First-principles data

* c-CCH(O)CHCHCHCH/Mo(111): RPBE//rev-vdW-DF2 (remark: the same calculation in rev-vdW-DF2 missed its lab check) reaction energy to form it from the gases H2O, CH4 and H2 7.13 eV
* β-Si3N4(0001) facet functionalized with F at 6.0/nm² and NH at 6.0/nm², etch step (*N)SiF3 + CHF3(g) → *N(CHF2) + SiF4(g) (CHF3 breaking the last Si-N back bond; once the site has reacted with 2 HF), cell area 1.50 nm²: HSE06-D3(BJ)//r²SCAN+rVV10 (remark: not checked against measurements) initial-state adsorption energy E_ads (negative values indicate binding) -0.29 eV, ΔE (separated reactants → separated products) -0.24 eV, minimum ΔE_rxn over the sites sampled (separated reactants → separated products) -0.48 eV, reaction energy before product desorption, relative to the separated reactants -0.54 eV
* gas-phase reaction WF5(SH) → WF5 + SH: a collision-limit estimate on r²SCAN-D4//PBE0-D3(BJ) (remark: not checked against measurements) upper-limit estimate of log10(k∞ / s⁻¹) at T = 200 °C -10.7, upper-limit estimate of log10(k∞ / s⁻¹) at T = 300 °C -5.7, upper-limit estimate of log10(k∞ / s⁻¹) at T = 400 °C -2.2
* sapphire (Al2O3), Vac(O)–Si(Al) complex, most favourable atomic arrangement for each defect charge: hybrid DFT (HSE06) (remark: the supercell may bias an open shell's anisotropy; not checked against measurements) slope of defect formation energy vs. (001) biaxial tensile strain, charge state -2, Fermi level at VBM -540 meV/%, rate of change of the formation energy with uniaxial-stress tensile strain along [100], q = -2, Fermi energy at the valence band edge, lowest value over orientations -259 meV/%, maximum strain derivative of the defect formation energy over orientations, uniaxial tension along [100], charge state -2, Fermi level at the VBM -81 meV/%
* clean Ge(001) 2×1, reaction GeH4(g) → GeH3* + H* (dissociative adsorption; GeH3 goes to the Sn atom and H to the Ge atom) at neighbouring atoms of two dimers in one row (bare Ge and bare Sn), surface supercell of 2.56 nm²: r²SCAN+rVV10 Ge-Sn bond length of the newly formed bond in the product 2.61 angstrom, H-Ge bond length of the newly formed bond in the product 1.55 angstrom
* alpha-quartz SiO2 (space group P3221), interstitial Ir, net spin 0 μB at charge -1 and 1 μB at charge -2, in a metastable form at charge -1: HISS (remark: such barriers missed their lab check, and real ones can be far lower) height of the crossing point above the initial-state minimum in the configuration coordinate diagram, electron capture at q = -1 0.02 eV, Marcus activation energy for electron capture by the defect in charge state -1 0.04 eV
* amorphous InGaZnO4, O atom (bonded to 2 In and 1 Ga; 2.53 Å from the defect) at an O vacancy (charge +2; the missing O was bonded to 1 Ga and 2 Zn; nearest metals Zn at 2.0 Å, Zn at 2.0 Å, Ga at 2.6 Å, Ga at 2.9 Å and In at 3.7 Å): LAK on r²SCAN geometries (remark: such values missed their lab check; a learned potential made the glass; includes a lasting rearrangement of the glass) nuclear quadrupole coupling constant C_Q of ¹⁷O 4.15 MHz
* theta-Ni2Si (space group P63/mmc), DFT-r2SCAN optimised crystal structure: LAK (remark: the lattice has imaginary phonons at 295 K in one or more functionals) average Fermi velocity 5.18 ×10⁵ m/s
* clean Si0.75Ge0.25(001)-2×1, band of the bend of SiH bonded to two Cl and Si (the higher in wavenumber of 2 such; one mode per cell) at the reacting site after the step SiH2Cl2(g) → SiHCl2* + H* (at the two atoms of one dimer (bare Si and bare Si)), 2.4 nm² cell: r²SCAN+rVV10 (remark: not checked against measurements; this method's intensities are noisy on Si and Ge, and weak ones by twofold or more; the product may have lower forms) surface-normal component of the infrared intensity per cell 0.1 km/mol
* H/Si(111) at a coverage of one H on each first-layer Si, reaction Si-H* + MgCp2 → Si-Mg(C5H5)* + CpH (ligand exchange on a hydrogen-ended surface), simulation cell of area 1.15 nm²: r²SCAN+rVV10 (remark: not checked against measurements) E(TS) − E(adsorbed reactants) 1.47 eV, E(TS) − E(separated reactants) 1.10 eV, E(TS) − E(adsorbed products) 0.78 eV, overall energy barrier including desorption (largest rise from any state to a subsequent one) 1.47 eV
* non-crystalline In–Ga–Zn oxide with [In]:[Ga]:[Zn] = 1:3:6, O atom (bonded to 1 In, 1 Ga and 1 Zn; 3.44 Å from the defect) at interstitial H (charge -1; as H on metal; nearest metals Ga at 1.6 Å, In at 2.4 Å, Zn at 2.9 Å, Ga at 2.9 Å and Ga at 3.0 Å): DFT (r2SCAN) (remark: such values missed their lab check; a learned potential made the glass; usually not the lowest form at this charge) nuclear quadrupole coupling constant C_Q of ¹⁷O 5.87 MHz, asymmetry ηQ of the quadrupole coupling tensor 0.39
* solid Mo(C5H4tBu)2Cl2, molecular crystal, space group P21: PBE0-D4//rev-vdW-DF2 (remark: the same calculation in rev-vdW-DF2 missed its lab check on differences between like compounds; melting and decomposition are ignored; this method overstates metal-organics' vapor pressures, on average over tenfold) base-10 logarithm of the vapor pressure in Pa at 25 °C -7.8, base-10 logarithm of the vapor pressure in Pa at 225 °C 2.1, base-10 logarithm of the vapor pressure in Pa at 275 °C 3.4, base-10 logarithm of the vapor pressure in Pa at 325 °C 4.5, equilibrium sublimation temperature at p = 1 Torr 500 K
* gas-phase dissociation PdH(acac)⁺ (rearranged) → PdH⁺ + acac, acac: acetylacetonato: ωB97M-V//ωB97X-D3(BJ) (remark: not checked against measurements) energy of dissociation at 0 K 4.49 eV
* Al3N4Y (space group Cm), point defect Ni(Y), atomically ordered alloy: hybrid DFT (HSE06) (remark: this method missed its lab check) minimum stable charge q_min -1 e
* H-covered Si(001)-2×1, with one P atom just under the site, reaction Si3H8(g) + H* → SiH3* + Si2H6(g) (exchange with a surface group; the molecule's Si atom gives one of its own H atoms to the leaving group, and takes the surface's) at a surface Si atom, 2.36 nm² cell: rev-vdW-DF2//r²SCAN+rVV10 (remark: not checked against measurements; other bonds change too) energy of the separated products relative to the separated reactants -0.24 eV, reaction energy ΔE, separated reactants → adsorbed products (before desorption) -0.56 eV, energy cost of desorbing the gaseous product from the surface 0.32 eV
* Ge(111), with one H on each top Ge atom, etch step (*Ge)3GeH + H2O(g) → (*Ge)3Ge(OH) + H2(g) (H2O replacing H), 1.25 nm² cell: rev-vdW-DF2//r²SCAN+rVV10 (remark: not checked against measurements) binding energy of the reactant to the surface (negative if bound) -0.13 eV, ΔE_rxn with reactants and products at infinite separation -0.07 eV, energy of the adsorbed products relative to the separated reactants -0.12 eV, energy required to desorb the volatile reaction product 0.05 eV
* layered hexagonal (held flat) GaN with Sc on 41.7% of the cation sites, clamped to the wurtzite phase's (0001) plane at 0% biaxial strain, one quasi-random Ga28Sc20N48 cell: r²SCAN+rVV10 V per cation 22.97 Å^3, c/a 1.433, σin-plane, mean (+ tensile, − compressive) -20.2 GPa
* fluorinated bixbyite Y2O3(111) surface (3.1 bridging F/nm²), surface O atom (bonded to 4 Y; 1.8 Å below the surface's top heavy atom; one of 12 alike): r²SCAN ΔSCF on r²SCAN+rVV10 geometries (remark: its lab check passed, but had no case like this) O 1s CEBE (vs. vacuum, calibrated to one measured line) 533.85 eV, binding energy offset of the oxygen 1s photoemission peak from the substrate's own peak -0.12 eV, initial-state component of the O 1s binding energy shift with respect to the substrate line -0.19 eV, relaxation contribution to the O 1s chemical shift with respect to the substrate peak 0.07 eV
* ClF3 on the (001) face of fluorinated monoclinic HfO2 with 7.6 bridging F/nm², coverage 0.95 per nm², reacted: split into F2Cl (on O) and F (on Hf), 1 Cl-F bond opened: RPBE-D3//r²SCAN+rVV10 (remark: not checked against measurements; one of several forms of this termination; the surface is metastable, as it has a lower form; other products may be lower) E_ads for reactive adsorption from the gas phase (negative if exothermic) -1.27 eV
* zinc-blende Si0.5Ge0.5, point defect Ni(Si), atomically ordered alloy, net magnetization 1 μB/cell (q = -1), 2 μB/cell (q = -2): DD-r²SCAN (remark: the spin is unsure; other motions may carry the capture; the carrier changes its orbital on the way; such barriers missed their lab check, and real ones can be far lower) activation barrier for capture of a hole at charge -2, Marcus model 1.10 eV
* anatase TiO2 with 2 Ga for Ti and 1 Mo for Ti in 8 formula units, lowest arrangement found, stress-free, space group Cm: HSE06 on r²SCAN+rVV10 geometries (remark: not checked against measurements) calculated band-gap energy 3.7 eV
* MeSH adsorbed on bare CoSi2(111), ending in a Si-Co-Si trilayer, coverage 0.91 per nm², intact: vdW-DF2 minimum S-Co distance between adsorbate S and surface Co 2.39 angstrom
* bare W(110), tetrakis(dimethylamido)hafnium adsorbed on a full inhibitor layer of iodoethane (bound by EtI → C2H4* + I* + ½ H2; 2.7 per nm²), less one molecule per cell,, 1.48 nm² cell: rev-vdW-DF2//r²SCAN+rVV10 (remark: not checked against measurements; the reference layer relaxed to a lower form) adsorption energy of the intact molecule, negative when bound -0.85 eV
* ordered In0.125Al0.875N (space group Cm), point defect Be(In), atomically ordered alloy: hybrid DFT (HSE06) (remark: not checked against measurements) 300 K emission peak width (FWHM) for capture of a CBM electron by the 0 charge state 0.70 eV